Calculated properties

Q: What does PET-MAD-S 1.6 (machine-learned potential) give for Cd4PbS5 (space group No. 139)?
A: The shear modulus (Hill average) is 32.85 GPa, the Young's modulus (Hill average) is 85.20 GPa, the elastic constant C11 is 106.6 GPa, the elastic constant C12 is 51.29 GPa, the elastic constant C13 is 46.97 GPa and the elastic constant C33 is 126.6 GPa.